Calculated properties

## rupture of the Si–N bond of Si(NHSiH₃)₂(OH)-NHSiH₃ (a model cluster for silicon nitride) by a water molecule with the aid of ethane-1,2-diamine in aqueous solution, plus 3 explicit H2O, etchant conc. 1 M, proceeding associatively on a path other than the lowest found
LC-ωPBE-D3(BJ)/SMD//B3LYP-D4 results
remark: this method missed its lab check; ωB97M-V's Si-N barriers are far below those from measured etch rates
Gibbs energy barrier at 25 °C (largest rise from the reactants or any minimum reached first): 60.9 kJ/mol

## clean Cu₂O(111), ligand transfer O* + SF4 → O-SF3* + F*, which hands F to a top Cu atom (originally bonded to 1 O), 1.24 nm^2 surface supercell
rev-vdW-DF2//r2SCAN+rVV10 results
remark: not checked against measurements; a barrierless path may exist; its electronic state is in doubt; much of the barrier may be the way back from a partly reacted state; other bonds change too
reverse barrier: 1.72 eV

## breaking of the Si-O bond in a cluster model of SiO₂, SiF₃-OSi(OH)F₂, by HF with H₃O⁺ participation in the aqueous phase, 3 additional explicit water molecules, 1 M preassociated etchant, associative pathway
r2SCAN-D4/SMD//B3LYP-D4 results
remark: this method missed its lab check
Gibbs energy of the reactant complex relative to the separated reactants (25 °C): 24.4 kJ/mol
Gibbs energy of the first transition state relative to the separated reactants (Si-F forms, 25 °C): 37.1 kJ/mol
Gibbs energy of the first intermediate relative to the separated reactants (adduct, 25 °C): 15.4 kJ/mol
Gibbs energy of the second transition state relative to the separated reactants (Si-O forms, 25 °C): 32.4 kJ/mol
Gibbs energy of the second intermediate relative to the separated reactants (adduct, 25 °C): 24.9 kJ/mol
Gibbs energy of the third intermediate relative to the separated reactants (adduct, 25 °C): 29.6 kJ/mol

## HN(CH3)2 adsorbed on N-terminated ε-TaN(10-11)
r2SCAN+rVV10//rev-vdW-DF2 results
remark: the same calculation in rev-vdW-DF2 missed its lab check
adsorption energy (negative if bound): -2.09 eV
formation energy (against CH4(g), NH3(g) and H2(g)): 0.02 eV

## the gas-phase dissociation B(CF3)⁺ → B + CF3⁺
ωB97M-V//ωB97X-D3(BJ) results
remark: not checked against measurements
dissociation energy at 0 K: 2.20 eV

## isolated Ru(ads) on biaxially strained Cu(100) (ε = −1.5%, compressive)
DFT-PBEsol results
remark: not checked against measurements
hopping diffusion barrier in the easiest direction: 0.886 eV
barrier for exchange with a surface atom: 0.870 eV

## clean TiN(100), reaction [C2H3O2]* + MoO2Cl2 → Cl* + [C2H3O2]MoO2Cl* at a full inhibitor layer of acetic acid (bound by AcOH → C2H3O2* + ½ H2; 5.6 per nm²), in-plane cell area 1.78 nm², pressure of the gas 10 Pa
transition-state theory on r2SCAN+rVV10 results
remark: not checked against measurements; from a constrained structure, not a true saddle; in the adsorbed product the ligand only bridges to the surface; the adsorbed precursor is ionized, so this holds only at about one per cell; the product can fall back, so it assumes a further step that takes 1 s; with estimated vibrations
log10 of the net rate per site in s⁻¹, ignoring competing reactions (250 °C): -14.0
log10 of the net rate per site in s⁻¹, ignoring competing reactions (400 °C): -14.3
log10 of the net rate per site in s⁻¹, ignoring competing reactions (550 °C): -14.4

## the aqueous reaction HF + Sc(OH)2(OSc(OH)2(H2O))(H2O) → ScF(OH)2(H2O) + Sc(OH)3(H2O), undissociated molecules at 1 mol/L in pure water, no explicit solvent
ωB97M-V/SMD//B3LYP-D4 results
remark: checked against only a few measurements; the continuum hydrates HF too weakly
Gibbs energy of reaction at 25 °C: -31.1 kJ/mol
electronic energy of reaction: -17.3 kJ/mol

## TiB₂ (#191), vacancy-mediated molybdenum diffusion, substituting for Ti, as a complex with a vacant Ti site
RPBE on r2SCAN geometries results
remark: the same calculation in r2SCAN missed its lab check; may not be converged with the cell's size
activation energy of diffusion at a fixed vacancy concentration: 6.51 eV

## gas-phase reaction Li(OiPr) → LiH + Me2CO
r2SCAN-D4//PBE0-D3(BJ) results
remark: not checked against measurements
reaction enthalpy at 298 K: 192.9 kJ/mol

## amorphous InGaZnO4 (cooled at 3 K/ps), metal atom (of those within 4 Å) whose 1s level changes most at an O vacancy (charge +2)
LAK ΔSCF on r2SCAN geometries results
remark: not checked against measurements; a learned potential made the glass; some sites include a lasting rearrangement of the glass
scatter (1σ) of the core-level In 3d binding-energy shift (over 11 sites where that is In): 0.28 eV
scatter (1σ) of the core-level Zn 2p binding-energy shift (over 11 sites where that is Zn): 0.28 eV

## amorphous indium gallium zinc oxide with an atomic ratio of In:Ga:Zn = 5:1:6, H atom (of a hydroxyl; nearest O at 0.966 and 2.38 Å; its O has In at 2.16 Å (which has 6 O), Zn at 2.16 Å (5 O), Zn at 2.18 Å (5 O)) at interstitial H (charge +1; as a hydroxyl; nearest metals Zn at 2.6 Å, Zn at 2.6 Å, In at 2.6 Å, Zn at 2.8 Å and Zn at 2.8 Å)
DFT-r2SCAN results
remark: such values missed their lab check, which had only other elements; a learned potential made the glass; includes a lasting rearrangement of the glass
quadrupole coupling C_Q of ²H: 0.302 MHz
field-gradient asymmetry η: 0.04

## oxygen-deficient Al-doped rutile TiO₂ (2 Ti-site Al and 1 O vacancy in 16 f.u.), lowest arrangement found, (110) film at -2% biaxial strain, space group Fmm2, the ideal rutile cell's axes a ≤ b
DFT (LDA) results
remark: not checked against measurements; the rutile cell can't hold a distortion that may lower it; for one orientation of the dopants; undoped rutile TiO2 comes out much too soft; includes local shifts around the defects
mean polar displacement of Ti along a: 0.011 Å
mean polar displacement of Ti along b: 0.011 Å
mean polar displacement of Ti along c: 0.000 Å

## MgO, Znᵢ, defects of charge +2 at 1 × 10²⁰ cm⁻³, no scattering by free electrons or holes
PBEsol (partly with r2SCAN force constants) + T-matrix and Boltzmann transport results
remark: the same calculation in r2SCAN missed its lab check on dopants that give free carriers; the defect's scattering is probably a little low
reduction of the lattice thermal conductivity at 300 K: 43 %
added thermal resistivity at 300 K: 14 m K/kW

## an adatom of H on free-standing monolayer 2H-WTe2
rev-vdW-DF2 results
remark: the same atoms are lower as another defect; such values missed their lab check
transition level above valence band (+1/0): 0.65 eV
transition level below conduction band (+1/0): 0.44 eV
transition level relative to the vacuum level (+1/0): -4.24 eV
transition level above valence band (0/-1): 1.02 eV
transition level below conduction band (0/-1): 0.08 eV
transition level relative to the vacuum level (0/-1): -3.88 eV

## atomic O adsorbed on the clean GaP(110) surface, coverage of 0.80 nm⁻²
r2SCAN+rVV10 results
remark: this method missed its lab check; a bond of the surface opens
adsorption energy (negative if bound): -4.74 eV
adsorption energy (against half a free O2 molecule): -1.90 eV

## NO adsorbed on an isolated graphene sheet, undissociated, 0.77 molecules/nm²
RPBE-D3//r2SCAN+rVV10 results
remark: not checked against measurements
adsorption energy (negative if bound): -0.12 eV

## germanium (100)-(2×1) surface with one OH group and one hydrogen atom per dimer and the groups lined up on one side of the row, band of the symmetric C-H stretch of CH3 bonded to Si (3 modes per cell) at the reacting site after the step O-H* + SiMe3(NMe2) → O-SiMe3* + HNMe2, supercell cross-section 1.3 nm²
r2SCAN+rVV10 results
remark: not checked against measurements; this method's intensities are noisy on Si and Ge, and weak ones by twofold or more; the product may have lower forms
infrared intensity (per cell, field normal to the surface): 1.0 km/mol

## dissociative electron attachment to gas-phase IrFCl yielding F⁻ and IrCl
B2GP-PLYP-D3(BJ)//ωB97X-D3(BJ) results
remark: not checked against measurements
thermochemical threshold energy at 0 K: 1.23 eV

## gas-phase dissociative electron attachment e⁻ + V(NEtMe)4 → V(NEtMe)3⁻ + NEtMe
ωB97M-V//ωB97X-D3(BJ) results
remark: not checked against measurements
thermochemical threshold energy at 0 K: 2.05 eV

## 8-layer stack of H-MoTe2 in AbA BcB CaC AbA BcB CaC AbA BcB stacking, anion positions in capital letters, lowest atomic plane first
r2SCAN+rVV10 results
spacing between the facing atomic planes of layers 7 and 8 (from the bottom): 3.575 Å

## an adlayer of NO on Mo(321), 1.11 nm² cell
rev-vdW-DF2 results
remark: at best metastable in rev-vdW-DF2
mean adsorption energy per adsorbate (negative if bound) (0.9 per nm²): -3.62 eV
mean adsorption energy per adsorbate (negative if bound) (3.6 per nm²): -3.72 eV

## non-crystalline In-Zn oxide of metal composition In:Zn = 1:3, Zn atom (bonded to 4 O; 3.02 Å from the defect) at an O vacancy holding two H (charge 0; as two H on metals; the missing O was bonded to 1 In and 3 Zn; nearest metals Zn at 1.9 Å, Zn at 2.1 Å, Zn at 2.2 Å, In at 2.3 Å and Zn at 3.0 Å)
DFT-r2SCAN results
remark: such values missed their lab check; a learned potential made the glass
quadrupole coupling C_Q of ⁶⁷Zn: 9.5 MHz
field-gradient asymmetry η: 0.81

## atomic F adsorbed on Al-terminated RuAl(100) precovered with 16.7 F per nm², 1.07 nm² cell
rev-vdW-DF2 results
remark: this method missed its lab check on clean surfaces; the surface itself rearranges; the search may have missed a lower arrangement of the layer
adsorption energy (negative if bound): -4.49 eV
change in adsorption energy from the clean surface (positive if weaker): 1.44 eV

## a-SiN:H with 20 at.% H (Si₄₄N₆₂H₂₆ model), one He atom, bottleneck in one glass cell, ring composition 9 Si + 9 N, center-to-nearest-atom distance 1.5 Å in the unperturbed host, shortest contact r(He···H) = 1.73 Å
PBE0-D3(BJ) on r2SCAN+rVV10 geometries results
remark: not checked against measurements; the glass is a bond-switching model
barrier to permeation (highest point of the easiest path through the glass, relative to the free gas): 0.43 eV
barrier to diffusion (highest point of the easiest path through the glass, relative to the lowest site): 0.42 eV

## oxygen vacancy near the a-Al₂O₃/a-InGaZn₄O₇ interface, a-Al₂O₃ side of interface 2, d = 0.4 Å
HISS results
remark: one site in one model; one charge is only metastable; a nearby site is lower; a lower state of another sort isn't counted; includes a wider rearrangement of the stack; an unsure charge correction; a lower structure may be missing; the same calculation in HSE06 missed its lab check
transition level above valence band of amorphous InGaZn4O7 (+2/+1): 4.69 eV
transition level above valence band of amorphous InGaZn4O7 (+2/0): 3.72 eV

## SnSe₂ on HfSe₂ (antiparallel heterobilayer, AbC AcB stacking), stacking sequence read from the bottom up, capital letters denote anions, lattice-matched by strain
rev-vdW-DF2 with spin-orbit coupling results
remark: not checked against measurements
valence band maximum relative to the vacuum above (at Γ): -5.592 eV
share of the valence band maximum on layer 1 from the bottom: 98 %
share of the valence band maximum on layer 2 from the bottom: 2 %
conduction band minimum relative to the vacuum above (at M): -5.386 eV
share of the conduction band minimum on layer 1 from the bottom: 3 %
share of the conduction band minimum on layer 2 from the bottom: 97 %

## [Zn(C₃H₆NO₃)(H₂O)₄]+ in water, octahedral, singlet, ligand bound by 1 amine N and 1 carboxyl O, protonated at alcohol O; ligand, in any protonation state: L-serinate
B3LYP-D4/C-PCM with no outer waters results
highest harmonic wavenumber: 3829 cm-1

## NiAl (#221), freestanding (110) thin film (t = 0.2 nm), 1 monolayer, 300 K, transport along [11̄0]
DFT-r2SCAN results
remark: not checked against measurements
ballistic conductance per width: 4.15 G₀/nm
ballistic conductance per cross-sectional area: 1.59 ×10¹⁵ S/m²
ratio to the bulk's ballistic conductance per area: 1.54
ratio to the bulk's conductivity (at the same constant relaxation time): 1.90

## 6-atom silver cluster on an unsupported MoS₂ monolayer with one out of 16 upper-layer S atoms missing, lowest-lying isomer found, unreacted with the support
r2SCAN+rVV10 results
remark: this method missed its lab check
energy per atom relative to the bulk metal: 1.01 eV
binding energy per atom against free atoms (positive if bound): 2.17 eV

## TaSi₂ (#180), Ni_Si
DFT-r2SCAN results
remark: not checked against measurements
solution energy (against bulk Ni and bulk Si): 0.48 eV

## gaseous FeCl(CO)3, name: tricarbonylchloroiron
ωB97X-D3(BJ) results
remark: a ground state's spin is unsure
largest C-Fe-Cl angle: 180 degrees